First-principles data

Formula  Space group  System  Theory  Theoretical E_gap [eV]  lab value
ordered Sn0.5Ge2.5N4  No. 166  -2.4% biaxial strain in the (11-20) plane  PBE+D3(BJ)  1.51  -
ordered Mg0.5Zn0.5O  No. 26  -2% uniaxial strain along [100]  PBE0@PBE  4.61  Mg0.5Zn0.5O (alloy): band gap 4.5 eV (film)
ordered Sn0.25Si0.75  No. 160  -  GW (G₀W₀@PBE)  0.65  -
Mn2AlBi  Pmn21  -  LAK  0.00  -